## BaTa2F6 in P-31m
hybrid DFT (HSE06) results
formation energy from the elements: -2.7 eV atom⁻¹

## BaMgOS in No. 186
DFT (r2SCAN) results
static k value: 9

## C6GeSi3 in No. 8, +0.75% isotropic strain within the (100) plane
DFT (r2SCAN) results
remark: without LO-TO splitting
top zone-centre optical mode: 959 cm-1

## AsNbPTa in No. 7
PET-OMAD-S (machine-learned potential) results
lowest optical-branch frequency at the BZ center (negative for an imaginary mode): 103.9 cm-1

## GaMgPdPt in No. 47
hybrid DFT (HSE06) results
density of electronic states g(E) within roughly 0.2 eV on either side of the Fermi level: 0.330 states/eV per atom
⟨v_F⟩: 7.942 10⁵ m/s

## Au2C2Fe3Mn in No. 6
r2SCAN+rVV10 results
magnetization M: 1.1 μ_B/atom

## AgAuS in No. 11, -2% isotropic strain within the (100) plane
rVV10 results
total energy per atom referenced to zero strain: 4.083 meV per atom
mean in-plane stress σ_∥ (positive = tensile): -1.464 GPa

## CuNbRu in No. 107
DFT (r2SCAN) results
intrinsic resistivity at 300 K: 61 μΩ-cm